Calculated properties

Q: What does r2SCAN+rVV10 give for the (100) surface of antipolar orthorhombic (Pbca) Hf0.5Zr0.5O2 (long axis a, with water at a chemical potential of -1.0 eV from a free molecule's energy at 0 K, lowest termination found) (remark: this method missed its lab check)?
A: The surface energy is 1.12 J/m².